Relaxed structures from a DFT study of interstitial Na at the Cd core of the Frank partial of interstitial type in CdTe (F-43m)

They can include metastable forms and reference structures, such as a clean host or a free molecule. Learned potentials proposed many of the starting structures, and made any amorphous part.

The defect in the dipole's cell (Cd312NaTe312, charge -3), relaxed in r2SCAN:
625
Lattice="24.1519 -24.6526 0.0031 23.9229 24.6526 -0.1369 0 0 18.5481" pbc="T T T"
Cd 38.943 -4.871 -0.088
Cd 30.872 -3.445 -0.052
Te 25.338 3.315 -0.054
Te 33.55 3.298 -0.093
Cd 28.072 4.219 -0.075
Cd 35.897 4.975 -0.105
Te 19.894 7.137 -0.057
Te 28.066 7.089 -0.082
Cd 22.603 8.01 -0.069
Cd 30.724 8.156 -0.074
Cd 14.697 8.696 -0.053
Te 22.686 10.868 -0.086
Te 30.76 11.032 -0.101
Cd 25.368 11.803 -0.098
Cd 17.422 12.153 -0.067
Cd 33.3 12.359 -0.114
Te 17.41 14.985 -0.085
Cd 28.051 15.695 -0.118
Te 28.059 18.523 -0.13
Cd 27.946 -18.438 -0.022
Te 27.944 -15.616 -0.023
Cd 30.65 -14.788 -0.024
Te 14.707 -12.542 0.003
Te 30.645 -11.965 -0.031
Te 22.647 -11.825 -0.026
Cd 33.421 -11.369 -0.045
Cd 17.263 -11.253 -0.013
Cd 25.319 -10.851 -0.031
Te 9.511 -9.46 0.008
Te 33.371 -8.516 -0.046
Te 17.367 -8.408 -0.015
Cd 12.066 -8.147 0.03
Te 25.353 -8.011 -0.035
Cd 36.156 -7.998 -0.021
Cd 19.941 -7.157 -0.027
Cd 28.063 -7.115 -0.04
Te 12.224 -5.335 0.029
Te 36.123 -5.133 0.048
Cd 6.753 -5.05 0.021
Te 19.97 -4.3 -0.029
Te 28.117 -4.265 -0.044
Cd 22.644 -3.3 -0.036
Te 6.691 -2.243 0.014
Cd 4.035 -1.359 0.006
Te 30.871 -0.557 -0.039
Te 22.62 -0.445 -0.041
Cd 17.051 0.345 -0.038
Cd 33.621 0.282 -0.044
Cd 25.342 0.459 -0.038
Te 3.898 1.454 0
Te 17.024 3.331 -0.004
Cd 19.739 4.25 -0.04
Te 9.063 5.201 -0.037
Te 11.864 8.481 0.03
Te 14.657 11.578 -0.046
Cd 11.872 5.678 0.216
Cd 37.711 1.87 1.291
Cd 40.55 -1.34 2.084
Cd 13.629 -0.98 2.074
Te 8.06 1.586 2.115
Cd 45.446 2.397 2.135
Te 40.274 -5.842 2.222
Cd 43.009 -5.154 2.194
Te 16.018 -4.689 2.245
Te 43.156 -2.349 2.159
Cd 8.031 -1.2 2.248
Te 40.407 1.434 2.242
Cd 5.37 2.412 2.219
Cd 32.187 4.253 2.247
Cd 39.947 5.74 2.164
Te 23.984 7.08 2.245
Te 32.121 7.183 2.211
Cd 26.68 8.016 2.228
Cd 34.59 8.658 2.153
Te 26.735 10.875 2.213
Te 34.706 11.516 2.179
Cd 21.373 11.856 2.236
Cd 29.368 11.97 2.183
Te 21.415 14.697 2.22
Te 29.444 14.815 2.184
Cd 24.097 15.61 2.206
Cd 16.113 15.999 2.233
Cd 32.034 16.019 2.173
Te 24.097 18.443 2.189
Cd 26.737 19.454 2.189
Cd 24.105 23.244 2.182
Te 24.159 -23.244 2.286
Te 21.381 -19.438 2.296
Cd 24.01 -18.424 2.293
Te 16.018 -16.083 2.314
Te 31.943 -15.763 2.286
Te 23.976 -15.596 2.291
Cd 18.607 -14.909 2.299
Cd 26.64 -14.641 2.288
Te 34.702 -12.367 2.297
Te 18.665 -12.072 2.3
Cd 13.307 -11.771 2.323
Te 26.645 -11.81 2.288
Cd 29.357 -10.958 2.287
Cd 21.275 -10.924 2.29
Te 37.469 -9.124 2.262
Te 13.45 -8.935 2.348
Te 21.32 -8.078 2.287
Te 29.37 -8.12 2.283
Cd 15.955 -7.539 2.279
Cd 32.131 -7.404 2.277
Cd 23.992 -7.079 2.282
Te 8.221 -5.814 2.302
Cd 10.81 -4.56 2.335
Te 32.135 -4.536 2.282
Te 24.036 -4.23 2.276
Cd 34.915 -3.846 2.343
Cd 18.561 -3.383 2.287
Cd 26.749 -3.32 2.274
Te 2.82 -2.371 2.339
Te 18.503 -0.506 2.286
Te 26.76 -0.464 2.274
Cd 29.498 0.425 2.272
Cd 21.192 0.481 2.264
Te 21.184 3.341 2.277
Te 29.47 3.294 2.261
Te 12.847 4.044 2.261
Cd 23.921 4.224 2.264
Cd 15.618 4.531 2.264
Te 37.387 4.504 2.251
Te 5.067 5.225 2.282
Cd 7.743 6.074 2.277
Te 15.844 7.46 2.275
Cd 18.583 8.184 2.261
Cd 10.567 9.46 2.348
Te 18.656 11.051 2.253
Cd 13.367 12.668 2.264
Te 10.848 -1.733 2.442
Te 34.857 -0.934 2.379
Te 39.083 -2.078 4.373
Cd 36.888 -0.251 4.365
Cd 38.935 -4.863 4.531
Cd 44.377 -1.414 4.507
Te 44.297 1.394 4.494
Te 3.961 1.461 4.5
Te 41.399 5.091 4.491
Cd 11.876 5.448 4.503
Te 28.062 7.091 4.54
Te 35.984 7.919 4.491
Cd 30.695 8.214 4.455
Cd 38.514 9.274 4.503
Te 22.698 10.868 4.55
Te 30.75 11.076 4.487
Cd 25.382 11.806 4.532
Cd 33.294 12.389 4.457
Te 25.432 14.653 4.518
Cd 20.125 15.704 4.538
Cd 28.077 15.69 4.505
Te 20.136 18.526 4.522
Te 28.093 18.523 4.491
Cd 22.813 19.422 4.515
Te 22.855 22.25 4.502
Cd 25.47 -22.233 4.556
Te 25.3 -19.407 4.603
Cd 20.083 -18.512 4.625
Cd 27.948 -18.449 4.602
Te 20.028 -15.7 4.613
Te 27.936 -15.627 4.6
Cd 30.641 -14.809 4.596
Cd 22.658 -14.65 4.611
Te 14.715 -12.537 4.637
Te 30.637 -11.984 4.602
Te 22.647 -11.819 4.61
Cd 33.407 -11.375 4.627
Cd 17.265 -11.235 4.611
Cd 25.32 -10.854 4.607
Te 9.503 -9.432 4.624
Te 33.365 -8.532 4.597
Te 17.355 -8.391 4.593
Cd 12.044 -8.098 4.644
Cd 36.161 -8.059 4.57
Te 25.345 -8.015 4.604
Cd 19.938 -7.168 4.603
Cd 28.057 -7.131 4.606
Te 36.129 -5.205 4.563
Cd 6.787 -5.038 4.598
Te 19.974 -4.311 4.589
Te 28.095 -4.28 4.604
Cd 14.688 -3.875 4.614
Cd 30.848 -3.485 4.612
Cd 22.645 -3.305 4.589
Te 6.818 -2.22 4.591
Cd 4.145 -1.349 4.623
Te 30.806 -0.586 4.637
Te 22.611 -0.451 4.573
Cd 17.082 0.428 4.606
Cd 25.321 0.462 4.566
Cd 41.652 2.289 4.611
Te 25.343 3.317 4.583
Te 33.571 3.285 4.591
Te 16.991 3.368 4.589
Cd 28.078 4.22 4.59
Cd 19.729 4.251 4.589
Cd 35.879 5.052 4.617
Te 9.026 5.182 4.601
Te 19.898 7.136 4.576
Cd 22.609 8.009 4.563
Te 11.853 8.321 4.596
Cd 14.665 8.68 4.601
Te 14.629 11.559 4.584
Cd 17.395 12.144 4.567
Te 17.392 14.981 4.559
Te 12.155 -5.277 4.708
Te 14.563 -1.033 4.659
Cd 33.534 0.222 4.699
Cd 9.004 2.375 4.656
Cd 11.461 -1.024 5.076
Te 11.707 1.78 5.22
Cd 37.689 2.006 5.55
Cd 40.428 -1.312 6.706
Te 35.162 -1.167 6.748
Cd 34.544 8.78 6.748
Cd 42.974 -5.142 6.831
Te 43.046 -2.329 6.803
Cd 45.561 2.394 6.792
Cd 32.14 4.454 6.766
Cd 39.944 5.766 6.797
Te 32.061 7.364 6.78
Te 26.738 10.873 6.849
Te 34.677 11.627 6.787
Cd 29.379 11.948 6.816
Te 29.434 14.793 6.822
Cd 24.124 15.621 6.841
Cd 32.019 15.991 6.808
Te 24.133 18.453 6.824
Cd 26.781 19.457 6.817
Cd 24.147 23.257 6.794
Te 24.277 -23.226 6.921
Te 21.407 -19.444 6.936
Te 29.216 -19.393 6.929
Cd 24.028 -18.427 6.925
Te 31.931 -15.752 6.923
Te 23.982 -15.601 6.926
Cd 18.631 -14.884 6.927
Cd 26.65 -14.659 6.925
Te 34.704 -12.453 6.921
Te 18.664 -12.048 6.932
Te 26.638 -11.829 6.923
Cd 13.302 -11.729 6.931
Cd 29.349 -10.984 6.92
Cd 21.278 -10.919 6.927
Te 37.447 -9.141 6.893
Te 21.307 -8.073 6.925
Te 29.361 -8.149 6.92
Cd 15.978 -7.574 6.925
Cd 32.124 -7.435 6.921
Cd 23.978 -7.081 6.917
Te 8.131 -5.847 6.947
Te 40.236 -5.824 6.862
Te 16.09 -4.731 6.907
Te 32.153 -4.579 6.912
Te 24.009 -4.234 6.916
Cd 34.973 -4.002 6.883
Cd 18.603 -3.363 6.905
Cd 26.726 -3.335 6.924
Te 2.865 -2.363 6.931
Te 18.541 -0.494 6.902
Te 26.67 -0.477 6.9
Cd 29.388 0.409 6.916
Cd 21.222 0.485 6.895
Te 7.61 1.426 6.873
Te 40.256 1.456 6.871
Cd 5.017 2.451 6.907
Te 21.18 3.345 6.907
Te 29.497 3.293 6.909
Cd 23.916 4.226 6.899
Te 37.409 4.511 6.927
Cd 7.763 6.095 6.924
Te 23.986 7.082 6.882
Te 15.928 7.537 6.912
Cd 26.686 8.017 6.86
Cd 18.653 8.253 6.899
Cd 10.582 9.342 6.919
Te 18.689 11.107 6.886
Cd 21.41 11.885 6.871
Cd 13.357 12.656 6.905
Te 21.437 14.722 6.855
Cd 16.087 16.01 6.87
Te 16.046 -16.056 6.953
Te 13.444 -8.899 6.953
Cd 10.674 -4.563 7.026
Cd 8.073 -1.358 6.972
Cd 15.836 4.564 6.958
Te 13.031 4.806 7.043
Te 10.727 -1.841 7.574
Te 11.891 1.851 7.979
Te 14.57 -0.931 8.824
Cd 9.263 2.423 8.894
Te 38.993 -2.028 9.042
Cd 44.387 -1.413 9.094
Cd 33.134 0.068 9.098
Te 44.28 1.397 9.094
Te 41.414 5.096 9.116
Cd 30.698 8.228 9.129
Te 36.035 8.362 9.117
Cd 38.648 9.471 9.134
Te 30.757 11.093 9.14
Cd 33.3 12.406 9.122
Te 20.136 18.54 9.144
Te 28.079 18.504 9.145
Cd 22.817 19.429 9.134
Te 22.868 22.259 9.103
Te 20.026 -15.7 9.249
Cd 22.657 -14.665 9.246
Te 30.631 -11.989 9.242
Te 22.633 -11.835 9.246
Cd 33.407 -11.404 9.231
Cd 25.305 -10.888 9.243
Te 33.36 -8.558 9.237
Te 25.301 -8.054 9.239
Cd 36.16 -8.087 9.223
Cd 28.01 -7.209 9.24
Cd 19.955 -7.133 9.246
Te 36.109 -5.242 9.219
Cd 38.895 -4.833 9.172
Te 28.027 -4.371 9.242
Te 19.966 -4.282 9.244
Cd 14.685 -3.755 9.163
Cd 22.642 -3.296 9.24
Te 30.502 -0.818 9.247
Te 22.601 -0.442 9.23
Cd 17.06 0.351 9.238
Cd 25.315 0.466 9.238
Cd 41.634 2.296 9.165
Te 25.343 3.321 9.216
Cd 28.076 4.232 9.223
Cd 19.744 4.253 9.236
Te 33.597 4.397 9.218
Te 9.062 5.202 9.236
Te 19.906 7.139 9.219
Te 28.068 7.1 9.179
Cd 22.618 8.009 9.209
Cd 14.695 8.707 9.223
Te 22.703 10.867 9.19
Te 14.647 11.591 9.229
Cd 25.39 11.8 9.175
Cd 17.413 12.163 9.206
Te 25.433 14.646 9.162
Te 17.397 14.998 9.185
Cd 20.132 15.718 9.169
Cd 28.081 15.672 9.152
Cd 25.436 -22.22 9.291
Te 25.295 -19.397 9.254
Cd 20.097 -18.512 9.254
Cd 27.946 -18.446 9.253
Te 27.936 -15.626 9.251
Cd 30.643 -14.809 9.25
Te 14.732 -12.379 9.276
Cd 17.314 -11.181 9.261
Te 9.511 -9.417 9.265
Te 17.373 -8.351 9.257
Cd 12.073 -8.127 9.292
Te 12.227 -5.316 9.297
Cd 6.772 -5.065 9.294
Cd 30.799 -3.684 9.26
Te 6.706 -2.255 9.291
Cd 4.053 -1.362 9.286
Cd 36.614 -0.456 9.265
Te 3.914 1.451 9.285
Cd 34.984 1.958 9.289
Te 17.028 3.337 9.271
Cd 36.139 5.614 9.255
Te 11.862 8.482 9.304
Cd 11.872 5.679 9.49
Cd 37.646 1.992 10.375
Te 43.087 -2.33 11.409
Cd 40.453 -1.387 11.355
Cd 13.641 -0.978 11.356
Te 40.234 1.41 11.43
Te 8.072 1.583 11.392
Cd 45.447 2.397 11.444
Cd 40.024 5.818 11.445
Cd 24.107 23.241 11.438
Te 40.239 -5.825 11.473
Cd 42.978 -5.142 11.463
Te 16.017 -4.665 11.524
Cd 8.043 -1.205 11.524
Cd 5.385 2.413 11.501
Te 29.501 3.293 11.52
Te 12.85 4.048 11.537
Cd 23.93 4.223 11.543
Cd 15.62 4.538 11.539
Te 37.47 4.617 11.511
Te 24.005 7.081 11.52
Te 15.846 7.469 11.549
Te 32.024 7.484 11.526
Cd 26.705 8.022 11.51
Cd 18.587 8.189 11.532
Cd 34.531 8.841 11.467
Te 26.756 10.879 11.492
Te 18.659 11.057 11.521
Te 34.668 11.679 11.478
Cd 21.379 11.858 11.505
Cd 29.399 11.958 11.478
Te 21.418 14.7 11.486
Te 29.463 14.808 11.468
Cd 24.104 15.609 11.476
Cd 16.089 16.011 11.497
Cd 32.055 16.01 11.462
Te 24.101 18.443 11.459
Cd 26.747 19.442 11.457
Te 24.157 -23.246 11.573
Te 21.395 -19.438 11.58
Cd 24.022 -18.424 11.575
Te 16.068 -16.017 11.591
Te 31.94 -15.765 11.564
Te 23.971 -15.599 11.573
Cd 18.662 -14.874 11.582
Cd 26.638 -14.654 11.567
Te 34.698 -12.372 11.579
Te 18.683 -12.044 11.577
Te 26.634 -11.826 11.566
Cd 13.302 -11.704 11.613
Cd 29.349 -10.989 11.566
Cd 21.293 -10.912 11.571
Te 37.447 -9.115 11.566
Te 13.443 -8.875 11.633
Te 29.352 -8.158 11.56
Te 21.315 -8.069 11.565
Cd 15.958 -7.511 11.561
Cd 32.112 -7.443 11.561
Cd 23.987 -7.079 11.566
Te 8.234 -5.819 11.584
Cd 10.821 -4.562 11.616
Te 32.164 -4.597 11.584
Te 24.02 -4.233 11.555
Cd 35.03 -4.126 11.629
Cd 18.564 -3.371 11.568
Cd 26.735 -3.325 11.565
Te 2.82 -2.38 11.606
Te 35.069 -1.317 11.576
Te 18.509 -0.496 11.565
Te 26.693 -0.469 11.558
Cd 29.434 0.381 11.649
Cd 21.202 0.486 11.553
Te 21.191 3.345 11.552
Cd 32.074 4.606 11.639
Te 5.067 5.224 11.56
Cd 7.743 6.073 11.553
Cd 10.565 9.456 11.625
Cd 13.362 12.678 11.551
Te 10.859 -1.734 11.723
Cd 36.936 -0.314 13.455
Te 39.13 -2.111 13.727
Cd 44.364 -1.405 13.737
Te 44.173 1.399 13.739
Cd 25.477 -22.233 13.837
Cd 38.925 -4.896 13.815
Na 33.735 0.523 13.827
Te 3.966 1.459 13.775
Cd 41.491 2.265 13.843
Te 33.57 3.638 13.805
Cd 28.092 4.217 13.84
Te 41.411 5.076 13.771
Cd 35.865 5.268 13.807
Cd 11.878 5.451 13.779
Te 19.905 7.139 13.847
Te 28.063 7.094 13.838
Cd 22.618 8.009 13.832
Te 35.987 8.083 13.752
Cd 38.549 9.341 13.767
Te 22.706 10.868 13.818
Te 30.743 11.118 13.832
Cd 25.392 11.806 13.807
Cd 17.393 12.147 13.833
Cd 33.293 12.413 13.825
Te 25.438 14.653 13.79
Te 17.385 14.984 13.816
Cd 20.119 15.706 13.8
Cd 28.088 15.682 13.784
Te 20.124 18.529 13.778
Te 28.098 18.517 13.765
Cd 22.801 19.427 13.776
Te 22.841 22.257 13.752
Te 25.305 -19.407 13.887
Cd 20.095 -18.522 13.91
Cd 27.953 -18.447 13.882
Te 20.028 -15.707 13.907
Te 27.935 -15.626 13.882
Cd 30.641 -14.808 13.876
Cd 22.656 -14.653 13.896
Te 14.722 -12.484 13.913
Te 30.636 -11.985 13.887
Te 22.646 -11.822 13.893
Cd 33.405 -11.371 13.908
Cd 17.28 -11.212 13.887
Cd 25.319 -10.858 13.887
Te 9.502 -9.41 13.941
Te 33.366 -8.531 13.889
Te 17.358 -8.373 13.872
Cd 36.164 -8.059 13.912
Te 25.342 -8.02 13.882
Cd 19.944 -7.159 13.885
Cd 28.053 -7.134 13.876
Cd 6.793 -5.043 13.875
Te 19.975 -4.304 13.869
Te 28.1 -4.291 13.873
Cd 14.692 -3.87 13.902
Cd 30.841 -3.42 13.857
Cd 22.647 -3.301 13.872
Te 6.818 -2.224 13.863
Cd 4.145 -1.352 13.889
Te 14.568 -1.028 13.944
Te 30.865 -0.578 13.874
Te 22.616 -0.447 13.866
Cd 17.087 0.431 13.886
Cd 25.33 0.46 13.885
Cd 9.012 2.376 13.932
Te 25.35 3.318 13.86
Te 16.995 3.371 13.862
Cd 19.734 4.253 13.864
Te 9.028 5.183 13.877
Te 11.854 8.323 13.873
Cd 30.673 8.263 13.888
Cd 14.665 8.688 13.876
Te 14.626 11.568 13.868
Cd 12.047 -8.087 13.952
Te 12.157 -5.268 13.999
Te 36.129 -5.211 14.012
Cd 11.463 -1.026 14.359
Te 11.713 1.778 14.501
Cd 37.535 1.924 14.811
Cd 40.528 -1.353 16.043
Cd 45.505 2.377 16.02
Cd 24.135 23.26 16.049
Te 40.254 -5.853 16.136
Cd 42.984 -5.156 16.109
Te 43.134 -2.349 16.075
Cd 29.489 0.389 16.14
Te 7.614 1.426 16.145
Te 40.162 1.408 16.136
Cd 32.159 4.369 16.148
Te 37.379 4.473 16.062
Cd 39.917 5.745 16.06
Cd 34.572 8.722 16.111
Te 26.729 10.871 16.136
Te 34.697 11.569 16.117
Cd 21.408 11.885 16.134
Te 21.434 14.722 16.115
Te 29.423 14.801 16.123
Cd 24.118 15.625 16.105
Cd 16.098 15.986 16.146
Cd 32.009 15.996 16.122
Te 24.124 18.457 16.085
Cd 26.771 19.463 16.078
Te 24.235 -23.224 16.174
Te 21.405 -19.454 16.22
Te 29.221 -19.392 16.207
Cd 24.024 -18.425 16.205
Te 16.018 -16.078 16.223
Te 31.934 -15.748 16.201
Te 23.984 -15.598 16.21
Cd 18.605 -14.896 16.213
Cd 26.651 -14.646 16.205
Te 34.706 -12.447 16.2
Te 18.658 -12.059 16.209
Cd 13.309 -11.752 16.238
Te 26.649 -11.813 16.203
Cd 29.358 -10.952 16.2
Cd 21.272 -10.922 16.209
Te 37.453 -9.131 16.224
Te 13.449 -8.921 16.248
Te 21.314 -8.075 16.204
Te 29.383 -8.115 16.194
Cd 15.979 -7.585 16.213
Cd 32.139 -7.359 16.19
Cd 23.986 -7.075 16.198
Te 8.125 -5.843 16.236
Te 16.093 -4.742 16.19
Te 32.172 -4.501 16.181
Te 24.026 -4.228 16.193
Cd 18.603 -3.366 16.188
Cd 26.742 -3.317 16.184
Te 2.855 -2.358 16.193
Cd 8.068 -1.359 16.245
Te 18.543 -0.498 16.183
Te 26.739 -0.464 16.198
Cd 21.223 0.484 16.182
Cd 5.022 2.453 16.181
Te 21.181 3.344 16.183
Te 29.481 3.287 16.166
Cd 23.919 4.224 16.172
Cd 15.837 4.561 16.231
Cd 7.767 6.099 16.2
Te 23.98 7.081 16.161
Te 32.095 7.281 16.151
Te 15.929 7.534 16.181
Cd 26.68 8.012 16.152
Cd 18.653 8.253 16.166
Cd 10.585 9.348 16.196
Te 18.688 11.106 16.151
Cd 29.363 11.958 16.157
Cd 13.356 12.664 16.197
Cd 10.669 -4.562 16.314
Cd 34.971 -3.845 16.323
Te 35.072 -0.972 16.337
Te 13.032 4.808 16.318
Te 10.722 -1.839 16.857
Te 11.894 1.854 17.26
Te 14.564 -0.945 18.093
Cd 37.049 -0.091 18.167
Cd 9.264 2.421 18.169
Te 44.26 1.396 18.344
Cd 14.681 -3.768 18.442
Te 39.115 -2.091 18.356
Cd 44.424 -1.409 18.388
Cd 41.593 2.268 18.404
Te 41.374 5.076 18.381
Te 35.994 7.868 18.387
Cd 38.499 9.265 18.407
Te 25.414 14.65 18.433
Cd 20.142 15.707 18.441
Te 20.15 18.527 18.417
Cd 22.824 19.43 18.405
Te 22.9 22.258 18.38
Cd 25.416 -22.223 18.538
Te 25.298 -19.397 18.527
Cd 20.059 -18.524 18.524
Te 20.013 -15.709 18.526
Cd 22.645 -14.659 18.523
